Computed values

crystal; symmetry; case; method; result
Cs2NbBr2I4; I4/mmm; Fe substituting for Nb, 1 in 4; HSEsol; "net spin magnetisation per cell 3 μB; largest single-site spin moment (m_max) 4.040 μB"
(100) Bi₂Se₂Te surface; No. 71; 10.6 Å film; r2SCAN; E_vac − E_CBM 4.6 eV